DFT results

According to r2SCAN meta-GGA, the recoil ejection of HfS from the surface of reconstruction of clean monoclinic HfO₂(001) in which S was then put in place of O at 2.8 per nm² (outward-normal kick to the whole HfS group incl. shared ligands, 4 Hf-O, 1 Hf-S and 1 S-Hf bonds to the surface, Hf 1.16 Å below the highest atom, 1.06 nm² cell, 0 K) has a ⟨d(Hf-O)⟩ to the surface before the kick of 2.08 angstrom, a Hf–S distance (bond to the surface, before recoil) of 2.93 angstrom, a S–Hf distance (bond to the surface, before recoil) of 2.44 angstrom, an intra-group Hf-S bond length in the unkicked structure of 2.54 angstrom, a net Bader charge on the group before the kick of 1.35 e and a net Bader charge of the kicked hafnium atom prior to recoil of 2.50 e.